Relaxed structures from a DFT study of the reaction SiH2Cl2* → SiH2Cl* + Cl* on Si-terminated C54-TiSi2(111) precovered with 5.9 I per nm²

They can include metastable forms and reference structures, such as a clean host or a free molecule. Learned potentials proposed many of the starting structures, and made any amorphous part.

A slab (I8Si48Ti24), relaxed in rev-vdW-DF2 with the first 30 atoms held:
80
Lattice="11.8869 0 0 -3.2621 11.4608 0 0 0 25" pbc="T T F"
Si 0.07 2.651 6
Si 6.014 2.651 6
Si 2.945 6.471 6
Si 8.889 6.471 6
Si -0.123 10.292 6
Si 5.82 10.292 6
Si 3.042 1.896 6.934
Si 8.986 1.896 6.934
Si -0.026 5.716 6.934
Si 5.917 5.716 6.934
Si 2.849 9.536 6.934
Si 8.792 9.536 6.934
Ti 5.072 0.384 7.256
Ti 11.016 0.384 7.256
Ti 2.004 4.204 7.256
Ti 7.947 4.204 7.256
Ti -1.065 8.024 7.256
Ti 4.879 8.024 7.256
Ti -0.968 3.448 8.19
Ti 4.975 3.448 8.19
Ti 1.907 7.269 8.19
Ti 7.85 7.269 8.19
Ti -1.162 11.089 8.19
Ti 4.782 11.089 8.19
Si 1.062 1.936 8.512
Si 7.005 1.936 8.512
Si 3.937 5.757 8.512
Si 9.88 5.757 8.512
Si 0.868 9.577 8.512
Si 6.812 9.577 8.512
Si 3.962 1.224 9.433
Si 0.886 5.037 9.415
Si 6.851 5.023 9.442
Si -2.156 8.862 9.417
Si 9.891 1.219 9.462
Si 3.807 8.848 9.471
Si 2.901 3.482 9.728
Si 8.862 3.477 9.736
Si -0.174 7.278 9.701
Si 2.712 11.117 9.704
Si 8.634 11.13 9.727
Si 5.811 7.29 9.76
Si 5.898 2.686 10.492
Si 2.838 6.519 10.547
Si 8.742 6.515 10.491
Si -0.213 10.392 10.501
Si -0.038 2.718 10.553
Si 5.745 10.327 10.666
Ti 1.724 8.787 11.047
Ti 2.005 1.179 11.106
Ti -1.098 5.01 11.063
Ti 7.817 8.819 11.123
Ti 7.936 1.179 11.227
Ti 4.89 4.992 11.159
Ti 4.983 0.428 11.963
Ti 1.862 4.143 11.989
Ti 7.909 4.287 11.986
Ti 4.693 7.991 11.981
Ti -1.065 8.054 11.979
Si 3.664 10.29 12.012
Ti 10.891 0.309 12.078
Si 0.881 6.477 12.128
Si -2.166 10.345 12.124
Si 3.883 2.712 12.241
Si 9.922 2.784 12.17
Si 6.74 6.589 12.257
Si 6.18 2.619 12.851
Si 3.169 6.1 12.93
Si 9.077 6.453 12.852
Si 0.145 10.132 12.861
Si 0.28 2.438 12.987
Si 6.421 9.287 13.277
I 8.784 0.367 14.012
I 0.527 0.476 14.816
I 2.941 3.783 14.815
I -1.065 7.173 14.83
I 3.509 7.771 14.836
I 7.35 3.808 14.935
I 1.49 11.292 14.871
I 7.212 8.673 15.6
